Computed values

At the PBEsol+U+V (U and V by linear response) level, BaMnTeO6 (P312) (element: Mn) shows a largest moment of an atom by PBEsol+U+V of 2.79 μB.